Within r2SCAN, a neutral oxygen vacancy in tetragonal barium tungstate (O-rich) is found to have a ΔEf of 5.51 eV.
Y3GaC (Pm-3m) was studied in r2SCAN, where its V/N equals 22.9 Å^3/atom.
Within r2SCAN with HSE06 band edges, O vacancy in AgBi3O2(PO4)2 (P1) (site 1a at 0.82 0.35 0.01) (remark: further charges may be stable) is found to have a zero-phonon transition energy for electron capture by the q = +1 defect of 2.07 eV, a relaxation energy E_rel (electron capture, initial charge +1) of 0.93 eV, an average phonon energy for electron capture in charge state +1 of 40 meV, a lower bound on the Huang–Rhys factor S for electron capture in charge state +1 of 23.4, a configuration-coordinate crossing-point barrier for electron capture by the +1 charge state of 0.34 eV and a luminescence band maximum for radiative capture of an electron by the defect with charge +1 of 1.13 eV.
Within r2SCAN with HSE06 band edges, sulfur-site nitrogen in wurtz-stannite ZnAg2SiS4 (site 2a at 0 0.65 0.32, in the growth that favours it most) is found to have a defect formation energy E^f for a mid-gap Fermi level of 2.23 eV.